Simulation summary

AlRh5Mg2B2 [P4/mbm, No. 127]; DFT-HSE06; elastic constant C33 440.6 GPa; elastic constant C44 95.10 GPa; Poisson's ratio (Hill average) 0.271
Cs3H2F [I4/mmm, No. 139], (100)-oriented surface, 8.7 Å thick film; DFT-HSE06; theoretical smallest direct gap 2.895 eV
Sr2TiPd3As4 [P-4m2], neutral Sr-on-Ti antisite, 40-atom cell; DFT-PBEsol; density of states within about 0.4 eV of the Fermi level 0.358 states/eV per atom
Al4GaP2As3 [I-4m2, No. 119]; PET-MAD-S 1.6 (machine-learned potential); formation energy -0.61 eV/atom
Na3InCl6 [R-3], Te substituting for Cl, 1 in 18; DFT-PBEsol; net spin moment of the cell 1 μB; largest spin moment on one atom 0.365 μB
Co2Mg2Ge [P4/mbm, No. 127]; BEEF-vdW; density of states within about 0.4 eV of the Fermi level 0.640 states/eV per atom; spin polarisation near the Fermi level 1.19 %; largest spin moment on one atom 0.256 μB
Sc2AgZn [P4/mmm], Hf substituting for Sc, 1 in 16; DFT-r2SCAN; lattice constant a 3.378 Å; lattice constant c 6.702 Å; mean distance from the doped site to its 14 nearest neighbours 3.102 Å; change in volume per atom -0.190 %
PrRh2Si2 [I4/mmm], (100) surface, 4.0 Å film; vdW-DF2; density of states within about 0.2 eV of the Fermi level 1.612 states/eV per atom; spin polarisation near the Fermi level 69.37 %; largest spin moment on one atom 2.158 μB